We ran DFT-PBEsol on a (110) slab of HfZr₂NbN₄ (space group P4/mmm) (11.2-Å-thick slab) and found that its work function is 2.53 eV.